[PBEsol] ScPd₅Si (No. 123), neutral Pd monovacancy (VPd) (12-fold site), 28-atom cell, chemical potentials of the pure elements: formation energy = 2.10 eV
[r²SCAN] Cu₃AlTe₄ (No. 121), neutral Cu monovacancy (VCu) (site 1 of 2), supercell of 32 atoms: mean outward shift of the defect site's first shell of neighbours = -0.093 Å, largest shift of a host atom = 0.094 Å
[r²SCAN+SOC] MgLaPt (No. 157), neutral C interstitial (Cᵢ), supercell of 27 atoms: density of states within about 0.4 eV of the Fermi level = 0.629 states/eV per atom
[LDA] δ-AuSn (P63/mmc), Re substituting for Sn, 1 in 16 (remark: doubtful): net spin moment of the cell = 1.869 μB
[PBEsol] VZn₃Ga₃ (No. 166): formation energy = -0.13 eV per atom
[TM] Sc₂Pt₃CuSi₄ (No. 115): density of states within about 0.4 eV of the Fermi level = 0.452 states/eV per atom
[HSE06] InGa₄Al (No. 12) (remark: doubtful: it includes the strain energy of another functional's geometry): formation energy = 0.09 eV per atom
[r²SCAN] Ti₈Al₂C₃N₃ (No. 164), substitutional O on the N site (ON) (site 2 of 2), 16.7% O-doped: lattice constant a = 3.032 Å, lattice constant c = 23.45 Å, mean distance from the doped site to its 6 nearest neighbours = 2.145 Å, change in volume per atom = 0.104 %